DFT results

the midpoint of the slip by 1/3[1-100] on (0001) in a random hcp Ru0.667Ir0.333 alloy, without segregation / r²SCAN (remark: not checked against measurements) / generalized stacking fault energy 897 mJ/m²
random fcc Cu0.833Al0.167 alloy sheared on (111) by half of 1/6[11-2], without solute segregation / PBEsol on r²SCAN geometries (remark: not checked against measurements) / generalized stacking fault energy 145 mJ/m²